First-principles data

At the r2SCAN-D4/SMD//B3LYP-D4 with no outer waters and a literature proton hydration energy level, the aqueous half-reaction [Co(SO4)(H2O)5]⁺ + e⁻ ⇌ [Co(SO4)(H2O)5] (ligand, in any protonation state: sulfate) (remark: the same calculation in ωB97M-V/SMD missed its lab check; the method's mean absolute error on like measurements is 0.26 V) shows a standard reduction potential E° versus the standard hydrogen electrode of 1.41 V.

According to ωB97M-V/SMD//B3LYP-D4 with no outer waters and a literature proton hydration energy, the aqueous half-reaction [Co(OH)3(H2O)3] + e⁻ ⇌ [Co(OH)3(H2O)]⁻ + 2 H2O (remark: this method missed its lab check; the method's mean absolute error on like measurements is 0.49 V) has a standard reduction potential E° versus the standard hydrogen electrode of 1.07 V.

According to PBE0-D3(BJ)/SMD//B3LYP-D4 with 12 explicit outer waters, the aqueous half-reaction [CrO2Cl2(H2O)2] + 3 H⁺ + 3 e⁻ ⇌ [CrCl2(OH)(H2O)3] (remark: the method's mean absolute error on like measurements is 0.19 V) has a standard reduction potential E° versus the standard hydrogen electrode of 1.80 V.

At the ωB97M-V/SMD//B3LYP-D4 with 12 explicit outer waters level, the aqueous half-reaction [Pd(OH)4(H2O)2] + 2 e⁻ ⇌ [Pd(OH)4]²⁻ + 2 H2O (remark: the method's mean absolute error on like measurements is 0.19 V) shows a standard reduction potential E° versus the standard hydrogen electrode of 1.01 V.

At the PBE0-D3(BJ)/SMD//B3LYP-D4 with no outer waters and a literature proton hydration energy level, the aqueous half-reaction [MoOCl2(OH)(H2O)2] + e⁻ ⇌ [MoCl2(OH)3(H2O)]⁻ (remark: the same calculation in ωB97M-V/SMD missed its lab check; the method's mean absolute error on like measurements is 0.38 V) shows a standard reduction potential E° versus the standard hydrogen electrode of -0.22 V.

According to PBE0-D3(BJ)/SMD//B3LYP-D4 with 12 explicit outer waters, the aqueous half-reaction [Cu(CH2N5)2(H2O)3] + e⁻ ⇌ [Cu(CH2N5)2]⁻ + 3 H2O (ligand, in any protonation state: 5-aminotetrazolate) (remark: the method's mean absolute error on like measurements is 0.19 V) has a standard reduction potential E° versus the standard hydrogen electrode of 0.64 V.

At the ωB97M-V/C-PCM//B3LYP-D4 with no outer waters and a literature proton hydration energy level, the aqueous half-reaction [Cu(H2PO4)(H2O)5]⁺ + e⁻ ⇌ [Cu(H2PO4)(H2O)3] + 2 H2O (ligand, in any protonation state: phosphate) (remark: the same calculation in ωB97M-V/SMD missed its lab check) shows a standard reduction potential E° versus the standard hydrogen electrode of 0.57 V.

According to ωB97M-V/SMD//B3LYP-D4 with 12 explicit outer waters, the aqueous half-reaction [MoOF(OH)2(H2O)2] + H⁺ + e⁻ ⇌ [MoF(OH)3(H2O)2] (remark: the method's mean absolute error on like measurements is 0.19 V) has a standard reduction potential E° versus the standard hydrogen electrode of -0.28 V.